First-principles data

- W monomer at a close-packed step on Nb(110): r2SCAN+rVV10 (remark: this method missed its lab check on barriers; the adatom is metastable, as it's lower once it enters or rearranges the surface; the slab's magnetism may be an artefact) hopping barrier along the step's foot 0.487 eV
- Hf monomer at a close-packed step on Al(100): r2SCAN+rVV10 (remark: this method missed its lab check on barriers; the adatom is metastable, as it's lower once it enters or rearranges the surface; it may sink or react before it hops) hopping barrier along the step's foot 0.274 eV, barrier for descending the step by a hop, from its upper edge 1.852 eV, barrier for descending the step by exchange, from its upper edge 0.095 eV